HeSiO2 (I-42d, #122) by PBE0 => heat of formation -2.19 eV atom⁻¹